With vdW-DF3-opt1, we obtain for Na2PdClBr3 (Amm2, orthorhombic) an electron effective mass of 0.54 m_e.